Simulation summary

Sc<sub>13</sub>Ag<sub>2</sub> [P-1] by r2SCAN => avg. Bader vol. (Sc) 21.0 Å3, avg. Bader vol. (Ag) 37.2 Å3
Bi<sub>5</sub>Se<sub>8</sub> [F-43m] by r2SCAN+rVV10 => avg. Bader vol. (Bi) 25.1 Å3, avg. Bader vol. (Se) 37.6 Å3
Sr<sub>8</sub>RhPdAu<sub>2</sub> [P2/m] by r2SCAN => avg. Bader vol. (Sr) 29.3 Å3, avg. Bader vol. (Rh) 61.2 Å3, avg. Bader vol. (Pd) 57.5 Å3, avg. Bader vol. (Au) 60.1 Å3
K2PbBr6 [P21/c] by r2SCAN+rVV10 => avg. Bader vol. (K) 22.1 Å3, avg. Bader vol. (Pb) 18.5 Å3, avg. Bader vol. (Br) 38.8 Å3
Li<sub>2</sub>Pb<sub>3</sub>ThTe<sub>6</sub> [C2/m] by r2SCAN+rVV10 => avg. Bader vol. (Li) 4.5 Å3, avg. Bader vol. (Pb) 27.2 Å3, avg. Bader vol. (Th) 24.1 Å3, avg. Bader vol. (Te) 44.9 Å3
AgHfF<sub>5</sub> [Immm] by r2SCAN => avg. Bader vol. (Ag) 21.2 Å3, avg. Bader vol. (Hf) 9.8 Å3, avg. Bader vol. (F) 16.8 Å3
PrP [Fm-3m] by r2SCAN+rVV10 => avg. Bader vol. (Pr) 20.7 Å3, avg. Bader vol. (P) 31.8 Å3
NiPd<sub>5</sub>Pt<sub>6</sub> [Immm] by r2SCAN => avg. Bader vol. (Ni) 10.2 Å3, avg. Bader vol. (Pd) 13.9 Å3, avg. Bader vol. (Pt) 16.4 Å3
K2Cu(CO3)(PO4) [P-1] by r2SCAN => avg. Bader vol. (K) 19.3 Å3, avg. Bader vol. (Cu) 10.2 Å3, avg. Bader vol. (C) 3.4 Å3, avg. Bader vol. (P) 2.9 Å3, avg. Bader vol. (O) 16.4 Å3
LiP<sub>5</sub> [Pna2<sub>1</sub>] by r2SCAN => avg. Bader vol. (Li) 4.1 Å3, avg. Bader vol. (P) 22.3 Å3
Na<sub>3</sub>CrZr<sub>2</sub>S<sub>6</sub> [C2/m] by r2SCAN => avg. Bader vol. (Na) 8.9 Å3, avg. Bader vol. (Cr) 11.3 Å3, avg. Bader vol. (Zr) 13.0 Å3, avg. Bader vol. (S) 28.8 Å3
MgTaNiIr [F-43m] by r2SCAN => avg. Bader vol. (Mg) 4.9 Å3, avg. Bader vol. (Ta) 14.0 Å3, avg. Bader vol. (Ni) 15.1 Å3, avg. Bader vol. (Ir) 25.2 Å3
Ba<sub>2</sub>YMoO<sub>6</sub> [C2/m] by r2SCAN+U => avg. Bader vol. (Ba) 22.7 Å3, avg. Bader vol. (Y) 11.8 Å3, avg. Bader vol. (Mo) 9.2 Å3, avg. Bader vol. (O) 13.7 Å3
Cs<sub>2</sub>RhNp<sub>2</sub>Se<sub>6</sub> [P-1] by r2SCAN+rVV10 => avg. Bader vol. (Cs) 38.0 Å3, avg. Bader vol. (Rh) 16.4 Å3, avg. Bader vol. (Np) 21.0 Å3, avg. Bader vol. (Se) 33.8 Å3
Bi4Cu4Se9 [Pnma] by r2SCAN => avg. Bader vol. (Bi) 25.1 Å3, avg. Bader vol. (Cu) 14.3 Å3, avg. Bader vol. (Se) 28.6 Å3
CuFeI2Br2 [P1] by r2SCAN+U+rVV10 => avg. Bader vol. (Cu) 15.7 Å3, avg. Bader vol. (Fe) 13.6 Å3, avg. Bader vol. (I) 43.7 Å3, avg. Bader vol. (Br) 36.4 Å3